| Crystal | Space group | Case | Functional | Result |
|---|---|---|---|---|
| strontium lanthanum arsenide Sr3La2As4 | Cmcm, #63 | - | r2SCAN | formation energy -1.4 eV/atom |
| calcium iron scandium nitride CaFe2ScN3 | Pmmm, #47 | - | r2SCAN | net magnetic moment 0.0 μB/atom |
| wolframite NiWO4 | - | - | r2SCAN+U | net magnetic moment 0.0 μB/atom |
| Al2BN3 | Pm, #6 | - | r2SCAN | calculated band gap 1.9 eV |
| silver gold bromide AgAuBr3 | C2/m, #12 | - | r2SCAN+rVV10 | formation energy -0.2 eV/atom |
| Zn3SnSe5 | C222 | - | r2SCAN+rVV10 | volume 25 Å³/atom |
| ruthenium arsenide Ru3As2 | C2/m, #12 | - | PET-MAD, harmonic, on a structure that the potential relaxed and DFT didn't | lowest optical phonon at Γ (negative if imaginary) by a learned potential 27 cm⁻¹; highest phonon at Γ without the LO shift by a learned potential 273 cm⁻¹; lowest phonon among the waves that double the cell (negative if imaginary) by a learned potential 30 cm⁻¹; most imaginary phonon (negative, or 0 if there is none) by a learned potential 0 cm⁻¹; top of the phonon spectrum by a learned potential 286 cm⁻¹; mean phonon frequency by a learned potential 166 cm⁻¹ |
| barium titanium tantalum oxide Ba4TiTa3O12 | P4/mmm, #123 | (101) face | PBEsol | surface energy 1.5 J/m2 |
| platinum chromium oxide Pt2CrO7 | P2_1, #4 | - | r2SCAN+rVV10 | volume 13 Å³/atom |
| ScSbF6 | C2, #5 | - | r2SCAN+rVV10 | volume 16 Å³/atom |
| CuIn2WO4 | P2/m | - | r2SCAN | density 8.13 g/cm³; energy above competing phases 82 meV/atom; cohesive energy 5.00 eV/atom; states at Fermi level 0.08 per eV per atom |
| manganese gold silicide MnAuSi2 | P4/nmm, #129 | - | r2SCAN | formation energy -0.1 eV/atom |
| MnCoAl2 intermetallic | I4/mmm, #139 | - | r2SCAN | bulk modulus 140 GPa |
| Sr2TiSiO6 | P2_1/m, #11 | - | r2SCAN | volume 13 Å³/atom |
| potassium bismuth phosphide K18BiP5 | Cm, #8 | - | HSE06 | calculated band gap 0.7 eV |
| HfNbCu2 intermetallic | Pm, #6 | - | r2SCAN | volume 16 Å³/atom |